Simulation summary

Compound, Space group, Theory, Result
NiMnO(BO3), Pc, r²SCAN+U, formation energy -2.05 eV/atom
Nb12InSb3, Pmmm, r2SCAN, electric field gradient (EFG) V_zz at indium nuclei -0.88 ×10²¹ V/m²; EFG asymmetry parameter η at the In site 0.92; magnitude of C_Q(In) 16.4 MHz; position of the highest-frequency peak in the indium NQR spectrum 2.54 MHz
Ag3BiF7, Cm, r2SCAN, ∂E_g/∂p 51.4 meV/GPa; calculated band-gap deformation potential dE_g/d ln V -2.14 eV; calculated a_V (lowest direct gap) -2.64 eV; d ln M/d ln V 0.23; bulk modulus −V(∂P/∂V) 41.8 GPa
BaRhBi, C2/m, r²SCAN+rVV10, "plasma energy 2.35 eV; RMS Fermi velocity 4.02 ×10⁵ m/s; ρ_0 × λ 38.1 ×10⁻¹⁶ Ω m²; ω_p,min 1.97 eV; ħω_p (max) 2.59 eV; product of bulk resistivity and mean free path (ρ_0λ) along the optimal axis 32.4 ×10⁻¹⁶ Ω m²"